{"formula": "YLu₃Ni₄Sb₄", "sg": "P-43m, #215", "xc": "PET-OMat-S (machine-learned potential)", "bulk modulus [GPa]": 91}
{"formula": "Ca₂NiPtIn₄", "sg": "Amm2, #38", "xc": "optB88-vdW", "DOS within ~0.2 eV of EF [states/eV per atom]": 0.428}
{"formula": "InGaO₃ II", "case": "(11-20) in-plane biaxial strain of +1.6%, no out-of-plane cell relaxation", "experiment": "unstrained InGaO3 (β-Ga2O3 type, C2/m): band gap = 3.3 eV (approximate)", "xc": "optPBE-vdW", "calculated min. direct gap [eV]": 1.282}
{"formula": "Ba4CuZn", "sg": "P4/mmm", "case": "on the lattice of Ba4AgZn", "xc": "optPBE-vdW", "calculated bandgap energy [eV]": 0.00}
{"formula": "ScTiP", "sg": "P4/nmm, #129", "xc": "MS-PBEl", "formation energy [eV atom⁻¹]": -1.15}
{"formula": "TiIrZnCu", "sg": "F-43m, #216", "xc": "r2SCAN", "D_calc [g/cm^3]": 11.04, "mean nearest-neighbour distance [angstrom]": 2.622, "lattice parameter along the a axis [angstrom]": 6.055, "average nearest-neighbor distance at the 8-coordinate Zn site [angstrom]": 2.622}
{"formula": "rhombohedral alite (tricalcium silicate)", "case": "-2.4% isotropic strain within the (10-10) plane", "xc": "PET-OMAD-S+D3(BJ) (machine-learned potential)", "lowest Γ-point phonon frequency excluding acoustic modes (imaginary reported as negative) [cm-1]": 33.49}
{"formula": "CsLaTeSe", "sg": "R3m, #160", "xc": "r2SCAN", "D_calc [g/cm^3]": 4.950, "mean nearest-neighbour distance [angstrom]": 3.268, "lattice parameter along the a axis [angstrom]": 4.601, "lattice parameter c [angstrom]": 26.26, "average nearest-neighbor distance at the 6-coordinate La site [angstrom]": 3.155}
{"formula": "Ruddlesden-Popper strontium orthotitanate", "sg": "I4/mmm, #139", "case": "+1% isotropic strain within the (110) plane", "xc": "PBEsol", "strain energy Es [meV atom⁻¹]": 2.056, "avg. in-plane stress (+ = tension) [GPa]": 2.635}
{"formula": "strontium orthogermanate", "sg": "Fddd, #70", "xc": "PET-OMat-S (machine-learned potential)", "isotropic average of the lattice thermal conductivity tensor at 300 K [W/mK]": 4.198, "directionally averaged lattice thermal conductivity at 300 K without isotope scattering [W/mK]": 4.215}
{"formula": "Y₂In₂S", "sg": "R-3m, #166", "case": "+2% isotropic strain within the (0001) plane", "xc": "PET-MAD-S 1.6 (machine-learned potential)", "remark": "without LO-TO splitting", "maximum zone-center phonon frequency (no LO-TO splitting) [cm-1]": 302}
{"formula": "cooperite (platinum(II) sulfide)", "case": "(110) in-plane biaxial strain of -2.4%, no out-of-plane cell relaxation", "xc": "HSE06", "mean nearest-neighbour distance [angstrom]": 2.278, "shortest Pt nearest-neighbour distance [angstrom]": 2.278, "maximum first-shell bond length around platinum [angstrom]": 2.278}
{"formula": "LiAgAl₂S₄", "sg": "I-4, #82", "xc": "DSH", "calculated min. direct gap [eV]": 4.948}
{"formula": "Ba₂Fe₂Rh₂SbAs₃", "sg": "C2, #5", "xc": "HSE06", "volume per atom [Å^3/atom]": 21.2}
{"formula": "BeZn₃Te₄", "sg": "P-4m2, #115", "xc": "r2SCAN", "formation energy [eV atom⁻¹]": -0.52}
{"formula": "AuSbO₄", "sg": "C2/c, #15", "xc": "r²SCANh", "calculated min. direct gap [eV]": 3.334}